Calculated properties

At the r²SCAN+rVV10 level, AuTe2I (space group Pmma) shows an enthalpy of formation of -0.12 eV per atom.